First-principles data

DFT (r2SCAN) gives a suspended 0.42 nm diameter [001]-oriented nanowire of IrSi (Pnma) (6 atoms per repeat, as Ir3Si3, 300 K, current along the wire) (remark: not checked against measurements; partly reconstructed from the ideal cut; magnetic here, unlike the bulk, perhaps spuriously; gapped, so only thermal carriers conduct and the value is very unsure) a ballistic conductance Gb of 0.0032 G₀, a ballistic conductance per unit cross-sectional area of 0.0018 ×10¹⁵ S/m², an area-normalized ballistic conductance relative to bulk of 0.0057 and a ratio of electrical conductivity to that of the bulk for a common constant relaxation time of 0.0022.
RPBE on rescaled r2SCAN geometries predicts that a free-standing 0.45 nm diameter [001] nanowire of Ru2Si (Pnma) (9 atoms per repeat, as Ru6Si3, 300 K, current along the wire) (remark: not checked against measurements; partly reconstructed from the ideal cut) has a ballistic quantum conductance at ΔEF = -0.2 eV of 1.37 G₀, a ballistic quantum conductance at ΔEF = -0.1 eV of 0.745 G₀, a ballistic quantum conductance at ΔEF = +0.1 eV of 0.651 G₀ and a ballistic quantum conductance at ΔEF = +0.2 eV of 1.02 G₀.
DFT (r2SCAN) gives a suspended 0.75 nm diameter [111]-oriented nanowire of CoSi (P2_13) (32 atoms per repeat, as Co16Si16, 300 K, current along the wire) (remark: not checked against measurements; partly reconstructed from the ideal cut; a lower magnetic state may have been missed; magnetic here, unlike the bulk, perhaps spuriously; gapped, so only thermal carriers conduct and the value is very unsure) a ballistic conductance Gb of 0.237 G₀, a ballistic conductance per unit cross-sectional area of 0.0414 ×10¹⁵ S/m², an area-normalized ballistic conductance relative to bulk of 0.614, a ratio of electrical conductivity to that of the bulk for a common constant relaxation time of 0.512 and a G↑/(G↑ + G↓) in the ballistic limit (↑ = majority spin) of 91 %.
RPBE on rescaled r2SCAN geometries gives a suspended 1.31 nm diameter [100]-oriented nanowire of Ag (Fm-3m) (32 atoms per repeat, 300 K, current along the wire) (remark: not checked against measurements) a ballistic conductance Gb of 13.0 G₀, a ballistic conductance per unit cross-sectional area of 0.712 ×10¹⁵ S/m², an area-normalized ballistic conductance relative to bulk of 0.865 and a ratio of electrical conductivity to that of the bulk for a common constant relaxation time of 0.644.